## Ru (P63/mmc), free-standing 0.41 nm thick (11-20) film, 3 atomic layers, 300 K, current along [1-100]
DFT-r2SCAN results
remark: not checked against measurements; magnetic here, unlike the bulk, perhaps spuriously; functionals differ widely on its moments; very sensitive to the Fermi level
ballistic Landauer conductance per width: 3.34 G₀/nm
area-normalized ballistic conductance: 0.637 ×10¹⁵ S/m²
ballistic conductance per area normalized to the bulk value: 0.453
conductivity ratio σ/σ_bulk assuming equal, constant relaxation times: 0.273
ballistic conductance fraction max(G↑, G↓)/(G↑ + G↓): 50 %